First-principles data

harmonic transition-state theory on optB88-vdW//rev-vdW-DF2 run on dissociation of adsorbed NH3 into adsorbed NH2 and H on C6H6-precovered Mo(110) (1.7 C6H6 per nm²), 1.75 nm² cell (remark: the same calculation in rev-vdW-DF2 missed its lab check on clean surfaces' barriers; any barrier to entering the layer is left out) finished: log10 of the reaction probability per collision from the gas (300 °C, if the layer doesn't block it) = -0.9
LAK on r²SCAN geometries run on amorphous InGaZnO4 of low density (5.24 g/cm³), O atom (bonded to 1 In, 1 Ga and 1 Zn; 3.12 Å from the defect) at an O vacancy (charge 0; the missing O was bonded to 2 In, 1 Ga and 1 Zn; nearest metals Ga at 1.6 Å, Zn at 1.7 Å, In at 2.5 Å, In at 3.2 Å and Ga at 3.8 Å) (remark: such values missed their lab check; a learned potential made the glass) finished: quadrupole coupling C_Q of ¹⁷O = 4.71 MHz
a collision-limit estimate on r²SCAN-D4//PBE0-D3(BJ) run on gas-phase reaction W(NtBu)2(NEt2)2 → W(NtBu)2(NEt2) + NEt2 (remark: not checked against measurements) finished: log10 of an upper bound on the high-pressure rate constant in s⁻¹ (200 °C) = -16.1, log10 of an upper bound on the high-pressure rate constant in s⁻¹ (300 °C) = -9.6, log10 of an upper bound on the high-pressure rate constant in s⁻¹ (400 °C) = -5.1
HSE run on wurtzite gallium nitride, N interstitial complexed with B substituting for Ga, charge +2, spin 1/2, about Cs symmetry, nucleus: Ga with 4 N at 1.91 to 1.94 Å, 4.05 Å from the atom with the most spin finished: quadrupole coupling eQVzz/h of ⁶⁹Ga = 13.7 MHz, field-gradient asymmetry η = 0.41, net spin on the atom (in its Voronoi cell) = 0.003 electrons, net s spin on the atom (in its PAW sphere) = 0.001 electrons, net p spin on the atom (in its PAW sphere) = 0.003 electrons, net d spin on the atom (in its PAW sphere) = 0.001 electrons
rev-vdW-DF2 run on Si(100)-2×1 saturated with one NH2 and one H per dimer (NH2 groups aligned on one side of the row), band of the bend of SiH bonded to three Si (4 modes per cell) at the reacting site before the step N-H* + MoO2Cl2 → N-MoO2Cl* + HCl, 1.2 nm² cell finished: harmonic wavenumber (intensity-weighted mean) = 590 cm-1
CCSD(T)//ωB97X-D3(BJ) run on reaction NOI(g) + e⁻ → NI⁺(g) + O⁻(g) + e⁻ (remark: not checked against measurements) finished: thermochemical threshold energy at 0 K = 13.64 eV
PBE0-D3(BJ)//ωB97X-D3(BJ) run on gas-phase dissociative electron attachment e⁻ + Mg(iPr)Cl → MgCl + iPr⁻ (remark: not checked against measurements) finished: thermochemical threshold energy at 0 K = 2.39 eV
r²SCAN run on amorphous phase of In-Ga-Zn-O with 1:1:4 cation stoichiometry, O atom (bonded to 1 In and 3 Zn; 3.33 Å from the defect) at an O vacancy holding one H (charge +1; as H on metal; the missing O was bonded to 4 Zn; nearest metals Zn at 1.9 Å, Zn at 2.1 Å, Zn at 2.4 Å, Zn at 2.8 Å and Zn at 2.9 Å) (remark: not checked against measurements; a learned potential made the glass; without the cell's charged background, about 0.2 eV higher per unit of positive charge; with the core hole its sign may differ) finished: initial-state O 1s binding-energy shift (relative to its element's mean in the defect-free film) = 0.14 eV, initial-state O 1s binding-energy shift (relative to the same atom without the defect) = 0.03 eV
RPBE on r²SCAN geometries run on niobium (space group No. 229), He interstitial at the (112) coherent twin boundary, after sliding sideways from the ideal structure (remark: not checked against measurements; may not be converged with the cell's size) finished: segregation energy (on the lowest site in the fault, negative if bound) = 0.052 eV, segregation energy (on the lowest site near the fault, negative if bound) = 0.064 eV
r²SCAN run on N_O in a-Ga2O3, at an O site originally bonded to Ga at 1.90 Å, Ga at 1.90 Å, Ga at 1.98 Å (remark: a learned potential made the glass; not checked against measurements, and a related check on crystals missed; one site in one model) finished: transition level above valence band (+1/-1) = 0.73 eV
vdW-DF2 run on SiH(NMe2)3 adsorbed on bare θ-TaN(0001), ending in Ta, coverage 1.12 per nm², intact (remark: the surface is metastable, as it has a lower form; at best metastable, as a reacted form is lower in r2SCAN+rVV10) finished: shortest bond from adsorbate N to surface Ta = 2.38 Å
DD-PBE0 on HSE06 geometries run on α-quartz silica (space group No. 154), F interstitial complexed with C substituting for O, charge 0, spin 1/2, about C1 symmetry, nucleus: O with 2 Si at 1.61 Å, 2.86 Å from the atom with the most spin finished: isotropic ¹⁷O hyperfine coupling a = -3.69 MHz, axial ¹⁷O hyperfine coupling b (A∥ = a + 2b) = -3.06 MHz, quadrupole coupling eQVzz/h of ¹⁷O = -5.15 MHz, net spin on the atom (in its Voronoi cell) = 0.017 electrons
r²SCAN+rVV10 run on free-standing HfO2 slab (parent phase: monoclinic P21/c, orientation: (001), cation layers: 6), with 1 NH3 taken up on each face per 26 Å² cell (remark: not checked against measurements; sensitive to the arrangement of H) finished: mean bond length of OH bound to 2 cations (at the face with the lower vacuum level) = 2.16 Å, mean Bader charge of OH bound to 2 cations (at the face with the lower vacuum level) = -0.69 e
r²SCAN+rVV10 run on unsupported (110) slab of rutile GeO2 (space group P42/mnm) containing 4 cation layers, 2×1 cell, with 5 H2O taken up on each face per 36 Å² cell (remark: this method missed its lab check) finished: surface energy (mean of both faces, relative to the crystal and free H2O at 0 K) = -0.98 J/m², energy change from the bare film (per H2O taken up, negative if favorable) = -1.075 eV
r²SCAN+rVV10 run on initially clean GaAs(110) with 0.7 adsorbed HF molecules per nm², 1.35 nm² cell finished: mean Bader charge (added H bonded to 1 As) = -0.20 e, mean H-As bond length (added H bonded to 1 As) = 1.510 Å
r²SCAN ΔSCF on r²SCAN+rVV10 geometries run on clean MgO(100), C atom (bonded to 3 H and C) of intact adsorbed EtOH, coverage 0.71 per nm² (remark: not checked against measurements) finished: core-level C 1s binding-energy shift (relative to C bonded to 3 H and C in gaseous EtOH) = -0.79 eV, initial-state part of the C 1s shift (relative to C bonded to 3 H and C in gaseous EtOH) = 0.19 eV, final-state (screening) part of the C 1s shift (relative to C bonded to 3 H and C in gaseous EtOH) = -0.98 eV
r²SCAN+rVV10 run on TaCl5 adsorbed on bare NiSi(010), in the setting Pnma, whose b is the shortest axis, coverage 0.89 per nm², intact (remark: the thin slab distorts; the surface is metastable, as it has a lower form; at best metastable, as a reacted form is lower in r2SCAN+rVV10) finished: deformation energy of the surface = 0.49 eV, deformation energy of the adsorbate = 2.37 eV, interaction energy of the deformed adsorbate and surface = -5.19 eV, nonlocal dispersion term of the adsorption energy = -0.69 eV, zero-point energy change on adsorption = 0.02 eV, highest harmonic wavenumber of the adsorbate = 411 cm-1
RPBE run on Si substituting for Al at the coincidence interface of RuAl(110) with Ti-terminated TiN(111), one solute atom per 1.64 nm², matched at 13:21 surface cells, rotated by 11.3°, TiN strained by 1.7% and -1.2% (remark: the same calculation in r2SCAN missed its lab check; an idealized interface, with no sites tried inside the TiN; the conductor would break within itself first) finished: Rice-Wang change in the work of separation per solute atom (negative if embrittling) (solute on the TiN fracture surface) = 3.23 eV
transition-state theory on PBEsol run on lone rhodium adatom at a B step on Rh(111) whose edge has tantalum in every second site (remark: the same calculation in r2SCAN+rVV10 missed its lab check on barriers; the added element's arrangement is assumed; the prefactor is assumed, and may be tenfold off; only a scale, as the barrier is under 3 kT) finished: rate per path of descending the step by exchange (400 °C) = 1.2e+11 s⁻¹
transition-state theory on r²SCAN+rVV10 run on bare Ru(0001), reaction HfCl4 → HfCl3* + Cl* at a full inhibitor layer of pyridine (bound by pyridine → pyridine*; 2.5 per nm²), less one molecule per cell,, 1.57 nm² cell, gas at 10 Pa (remark: not checked against measurements; an unconfirmed saddle; the inhibitors move aside, over an unknown barrier; with estimated vibrations) finished: Arrhenius activation energy of the reaction from the adsorbed state (250 °C) = 1.04 eV, log10 of the prefactor of the reaction from the adsorbed state in s⁻¹ (250 °C) = 13.1, log10 of the rate constant of the reaction from the adsorbed state in s⁻¹ (250 °C) = 3.1, log10 of the reverse rate constant in s⁻¹ (250 °C) = 4.0, log10 of the forward rate per site in s⁻¹, ignoring the reverse reaction (250 °C) = 3.1
scalar-relativistic r²SCAN run on system of two uncharged S atoms in free space, lowest electronic state found, relative to the separate atoms (remark: not checked against measurements) finished: interaction energy (1.6 Å apart) = -2.560 eV, interaction energy (1.8 Å apart) = -4.657 eV
transition-state theory on r²SCAN+rVV10 (no better than guessing on published processes) run on bare W(110) vs. methylated amorphous SiO2 standing in for SiOCH, σ(Si-CH3) = 2.8 nm⁻², σ(OH) = 1.4 nm⁻², initial uptake of bis(ethylcyclopentadienyl)ruthenium after the inhibitor (dimethylamino)trimethylsilane (100 Pa; a layer with a one-molecule gap in each cell wherever it stays, which leaves SiOCH with none), precursor at 10 Pa (remark: this method missed its lab check on sticking probabilities; first steps on ideal surfaces, not a film's selectivity; one patch of a glass that a learned potential made; the limits are for a further step that takes 1 s or no time; the slab may have a lower form; this approach missed its lab check on selectivity; uptake on SiOCH may be too high; uptake on W(110) may be too high) finished: lower limit of log10 of the uptake rate on W(110) over that on SiOCH (150 °C) = 18.8, upper limit of log10 of the uptake rate on W(110) over that on SiOCH (150 °C) = 22.8
ωB97M-V//ωB97X-D3(BJ) run on the gas-phase dissociation BOCl → BCl + O (remark: not checked against measurements) finished: bond dissociation energy at 0 K = 8.18 eV
vdW-DF2 run on clean RuAl(110) with adsorbed AlCl3, coverage 1.00 per nm², reacted: split into AlCl2 (on Ru) and Cl (on Al and Ru), 1 Al-Cl bond opened (remark: the same calculation in r2SCAN+rVV10 missed its lab check; counts from the monomer, though the vapour can be largely dimers; other products may be lower) finished: reactive adsorption energy from the gas (negative if exothermic) = -1.44 eV
PBEsol on HSE06 geometries run on model 2 of an amorphous SiO2 film on amorphous InGaZnO4, model's only O atom bonded to three Zn and one Ga in the amorphous InGaZnO4 in a stack (remark: atoms' shifts narrowly missed their lab check; one small model of the interface) finished: initial-state O 1s binding-energy shift (relative to the mean line inside the amorphous InGaZnO4) = -0.24 eV
r²SCAN run on amorphous In-Ga-Zn oxide (In:Ga:Zn = 1:3:6), O atom (bonded to 4 Zn; 3.08 Å from the defect) at interstitial H (charge -1; as a hydroxyl; nearest metals Zn at 2.4 Å, Zn at 2.7 Å, In at 2.7 Å, In at 2.7 Å and In at 2.8 Å) (remark: not checked against measurements; a learned potential made the glass; metals trap two of the electrons, and in HSE06 such forms are almost never as stable as charge +1; includes a lasting rearrangement of the glass; without the cell's charged background, about 0.2 eV higher per unit of positive charge; with the core hole its sign may differ) finished: initial-state O 1s binding-energy shift (relative to its element's mean in the defect-free film) = 0.43 eV, initial-state O 1s binding-energy shift (relative to the same atom without the defect) = 0.39 eV
LC-ωPBE-D3(BJ)/SMD//B3LYP-D4 run on F⁻-induced Si–O scission of SiF3-OSi(NH2)3 (SiON cluster model) in water, 3 further explicit waters, etchant at 1 mol/L, associative path (remark: this method missed its lab check) finished: Gibbs energy of the fourth transition state relative to the separated reactants (Si-O breaks, 25 °C) = 22.3 kJ/mol, Gibbs energy of the product complex relative to the separated reactants (25 °C) = -10.7 kJ/mol
HSE06+rVV10 on r²SCAN+rVV10 geometries run on single Re adatom on freestanding graphene with a four-atom hole (one C and its three neighbours) passivated by one H per rim atom (6 rim atoms) (remark: the same calculation in r2SCAN+rVV10 missed its lab check; a lower state that displaces an atom of the sheet isn't counted) finished: energy relative to an adatom on the pristine sheet (at its deepest site) = -1.73 eV
HSE run on oxygen vacancy with added fluorine near the interface between Si4O5N2 and (001) silicon, 0.3 Å into the amorphous Si4O5N2 from interface 1 (remark: one site in one model; not checked against measurements) finished: binding energy (positive if bound) relative to interstitial F 4.7 Å into the amorphous Si4O5N2 (Fermi level at mid-gap of Si) = 0.91 eV, binding energy (positive if bound) relative to interstitial F 4.7 Å into the amorphous Si4O5N2 (Fermi level at the CBM of Si) = 0.58 eV
HSE run on hexagonal lanthanum oxide, Sb substituting for La, in its lowest form at each charge (remark: not checked against measurements) finished: lowest principal value of the elastic dipole (positive if it expands the crystal) (charge -2, Fermi level at the valence band top) = 10.0 eV, middle principal value of the elastic dipole (positive if it expands the crystal) (charge -2, Fermi level at the valence band top) = 18.0 eV, highest principal value of the elastic dipole (positive if it expands the crystal) (charge -2, Fermi level at the valence band top) = 23.4 eV
transition-state theory on r²SCAN+rVV10 run on clean TiN(100), H2O adsorbed on a full inhibitor layer of butanethiol (bound by BuSH → C4H9S* + ½ H2; 5.6 per nm²), 1.78 nm² cell (remark: this method missed its lab check on layers' densities and losses; includes a rearrangement of the surface) finished: Arrhenius activation energy of molecular desorption (250 °C) = 0.74 eV, log10 of the prefactor of molecular desorption in s⁻¹ (250 °C) = 17.1, log10 of the rate constant of molecular desorption in s⁻¹ (150 °C) = 8.3, log10 of the rate constant of molecular desorption in s⁻¹ (250 °C) = 10.0, log10 of the rate constant of molecular desorption in s⁻¹ (350 °C) = 11.1, log10 of the rate constant of molecular desorption in s⁻¹ (450 °C) = 11.9
optB88-vdW//r²SCAN+rVV10 run on β-Si3N4(0001) with 6.0 OH and 6.0 NH per nm², carrying the product of O-H* + MoO2Br2 → O-MoO2Br* + HBr, H2 adsorbed, 1.50 nm² cell (remark: not checked against measurements; the reference surface relaxed to a lower form; the slab has a lower form) finished: molecular adsorption energy (negative if bound) = -0.09 eV